First-principles data

Crystal  Space group  Method  Remark  Energy difference ΔE relative to the diamond-type (A4) structure [meV atom⁻¹]
Si  Ia-3, No. 206  WC  doubtful: it includes the strain energy of another functional's geometry  124.2
2H graphite (C)  -  DFT-PBE  doubtful: it includes the strain energy of another functional's geometry  -121.7
Sn  Ia-3, No. 206  SevenNet-0 (machine-learned potential)  -  50.65